Formula, Symmetry, Case, Theory, Remark, Result
monoclinic HfO2, P21/c, "Y on Hf's site, charge 0, spin 1/2, about C1 symmetry", r2SCAN on HSE06 geometries, "a lower, rearranged state exists", sum of Hf atomic spin populations -0.05 electrons; sum of O atomic spin populations 1.05 electrons; sum of Y atomic spin populations -0.01 electrons
ordered Hf0.5Zr0.5O2, "Pc, monoclinic", "Ti at the Hf position (Ti_{Hf}), polar orthorhombic phase, Hf and Zr in alternate (001) planes, charge -2, spin 1, about C1 symmetry", hybrid DFT (HSE06), -, sum of Hf atomic spin populations 0.03 electrons; sum of O atomic spin populations 0.25 electrons; sum of Ti atomic spin populations 1.64 electrons; sum of Zr atomic spin populations 0.09 electrons
hafnon (HfO4Si), -, "pair made of a missing O atom and a missing O atom (v_{O}–v_{O}), -1 charge state, S = 1/2, symmetry close to C1", r2SCAN on HSE06 geometries, this charge is never the stable one, sum of Hf atomic spin populations 0.53 electrons; sum of O atomic spin populations 0.27 electrons; sum of Si atomic spin populations 0.20 electrons